Crystal, Space group, Functional, Remark, Top optical phonon [cm-1]
TiMnS8, P422, MACE-MPA-0 (machine-learned potential), without LO-TO splitting, 360
Rh3Co4Ag, Pmm2, SevenNet-0 (machine-learned potential), without LO-TO splitting, 248